Compound  Symmetry  Case  Functional  Volume [Å³ per atom]
ordered In0.25Ga0.75P0.75Sb0.25  P3m1, no. 156  +1.6% biaxial strain in the (11-20) plane  HSEsol+SOC  23.6